Calculated properties

With PBEsol ΔSCF on r²SCAN+rVV10 geometries, we obtain for a surface Mo atom (bonded to 10 Mo, and to Hf of the adsorbate; level with the adsorbate-free surface's top heavy atom) beside the adsorbed product of the step Hf(NMe2)4 → Hf(NMe2)3* + NMe2* on adsorbate-free Mo(110) (coverage 0.89 per nm²) (remark: its lab check passed, but had no case like this; the product may have lower forms) a Mo 3d5/2 core-level binding energy relative to E_F (calibrated against one experimental peak) of 227.53 eV and a Mo 3d5/2 binding energy shift relative to the substrate peak of -0.37 eV.